First-principles data

| Crystal | Symmetry | System | Method | Mean outward shift of the defect site's first shell of neighbours [Å] | Largest shift of a host atom [Å] |
|---|---|---|---|---|---|
| PtRu3 | Imm2, #44 | neutral missing platinum atom, 36-atom simulation cell | DFT (r2SCAN) | -0.055 | 0.098 |